compound; space group; method; result
tetragonal YCu2GaGe; P4/nmm, #129; r2SCAN; atomic volume 17 Å³ per atom
cubic YHfRu2; Fm-3m, #225; r2SCAN; "n(Y 4d) per atom summed over filled states 2.2; Y 4d-band center vs. EF (occupied states) -2.26 eV; n(Hf 5d) per atom summed over filled states 2.7; Hf 5d-band center vs. EF (occupied states) -2.17 eV; n(Ru 4d) per atom summed over filled states 7.4; Ru 4d-band center vs. EF (occupied states) -1.91 eV"
C2H10F10N2Np2; C2/c; r2SCAN+rVV10; "modulus of rigidity (G) 24.1 GPa; modulus of elasticity 63.7 GPa; transverse contraction ratio 0.32; mass density 5.00 g/cc; hydrostatic bulk modulus 53.2 GPa; elastic anisotropy (universal index) 1.7"
cubic YScNiPt; F-43m, #216; r2SCAN; "bare conduction-electron plasma energy Ep 5.99 eV; energy of the lowest plasmon mode 12.28 eV; −Re(ε)/Im(ε) at a wavelength of 633 nm 0.38; solar absorptance αs (opaque) 40 %; luminous transmittance T_lum for a 10 nm thin film 45 %; average interband dielectric loss factor ε″ over the 800–2500 nm band 14"
rhombohedral La2Rh3Si; R-3m, #166; r2SCAN; "real part of the dielectric constant at a wavelength of 633 nm 1.9; imaginary relative permittivity (2nk) at 633 nm 22"
tetragonal ordered BaIn3.5Al0.5; P-4m2, #115; r2SCAN; E_form -0.5 eV per atom
hexagonal Ni2NbSb; P63/mmc, #194; r2SCAN; E_form -0.3 eV per atom
Na3Mn4Te6; C2/m; r2SCAN+rVV10; "Mn 3d PDOS at EF (states/eV/Mn atom) 0.17; Te 5s PDOS at EF (states/eV/Te atom) 0.003; Te 5p PDOS at EF (states/eV/Te atom) 0.47"